First-principles data

Task: estimate the DFT-r2SCAN result for hexagonal La3Pd2CuIn3 (P-62m, no. 189).
Answer: unscreened Drude plasma energy 3.25 eV, smallest eigenvalue of the unscreened plasma frequency tensor 2.49 eV, first (lowest) plasmon energy 11.92 eV, localised surface plasmon Q factor (−ε1/ε2) for 633 nm light 0.10, solar absorptance of an opaque sample 42 % and luminous transmittance T_lum for a 10 nm thin film 26 %

Task: estimate the r²SCAN shifted to the HSE06 gap result for monoclinic Na2Er2O(BO3)2 (P2_1/c, no. 14).
Answer: refractive index n (λ → ∞) 1.73, electronic part of the relative permittivity (εel) 3.00, n at 589 nm 1.75, birefringence in the long-wavelength limit 0.028, birefringence (λ = 589 nm) 0.029 and Abbe number Vd 60

Q: What does DFT-r2SCAN give for orthorhombic Y5Mg2Ni2 (Cmce, no. 64)?
A: The avg. Bader charge (Y) is 1.15 e, the avg. Bader charge (Mg) is -0.87 e and the avg. Bader charge (Ni) is -2.01 e.

Task: estimate the r²SCAN+U result for trigonal CrAmTeO6 (P-31c, no. 163).
Answer: in-plane (ab) electron effective mass 30 mₑ and electron effective mass along [001] 12 mₑ